Computed values

| formula | symmetry | system | method | remark | result |
|---|---|---|---|---|---|
| PdNi3Si4 | Pm | - | r2SCAN+rVV10 | - | electronic density of states near the Fermi level (within about 0.2 eV) 0.248 states/eV per atom |
| FeI<sub>2</sub> | - | two-dimensional crystal, biaxial in-plane strain ε = -2.4% | GGA-PBE | - | electronic density of states near the Fermi level (within about 0.2 eV) 1.000 states/eV per atom; spin polarisation in the vicinity of the Fermi level -99.43 %; maximum local spin moment 3.430 μB; total energy per atom referenced to zero strain 7.252 meV per atom; average in-plane stress (tensile positive) -1.110 N/m |
| ordered W<sub>0.5</sub>Mo<sub>0.5</sub>Se<sub>3</sub> | P4mm, tetragonal | - | GGA-PBEsol | doubtful | electronic density of states near the Fermi level (within about 0.2 eV) 0.343 states/eV per atom |
| ScBN<sub>2</sub> | P4/mmm, tetragonal | - | DFT-LDA | doubtful | electronic density of states near the Fermi level (within about 0.2 eV) 0.148 states/eV per atom |